Calculated properties

CrCdKBr6 in P312, trigonal (ε_biax = +1% in the (0001) plane) was studied in r2SCAN, where its largest spin moment on one atom equals 3.040 μB, its energy relative to the unstrained cell equals 0.793 meV/atom and its mean in-plane stress, positive in tension equals 0.412 GPa.
GaRuMn2N in P4/mmm, tetragonal was studied in HSE06, where its largest spin moment on one atom equals 3.462 μB.
Within PBEsol, RuK2Cl6 in P-3m1, trigonal (remark: doubtful: two programs disagree under PBEsol) is found to have a largest spin moment on one atom of 1.351 μB.
CaFeTeO6 in P312 (spins up-up-down) was studied in B3PW91, where its largest spin moment on one atom equals 1.900 μB.
ZnMnS2 in P3m1, trigonal (AFM, alternating (10-11) planes) was studied in LDA, where its largest spin moment on one atom equals 3.922 μB.
beta-O was studied in LDA, where its largest spin moment on one atom equals 0.554 μB.
Within r2SCAN+D3(BJ), FeAuClBr3 in P1, triclinic is found to have a largest spin moment on one atom of 3.808 μB.
CuS2O7 in P-1 (at 9 GPa) was studied in PBEsol (remark: doubtful: the cell isn't fully relaxed), where its largest spin moment on one atom equals 0.682 μB.
ScVO3 in Pnma (-0.5% uniaxial strain along [010]) was studied in r2SCAN, where its largest spin moment on one atom equals 1.590 μB, its energy relative to the unstrained cell equals 0.161 meV/atom and its uniaxial stress, positive in tension equals -1.021 GPa.
CrIBr2 in C2 (spins ferromagnetic) was studied in r2SCAN+rVV10, where its largest spin moment on one atom equals 3.010 μB.
Nb2FeS6 in Cm, monoclinic (ordering with Cm symmetry, 56% of pairs unlike) was studied in HISS, where its largest spin moment on one atom equals 1.900 μB.
Within r2SCAN, GeMn3NiO7 in P63 is found to have a largest spin moment on one atom of 4.150 μB.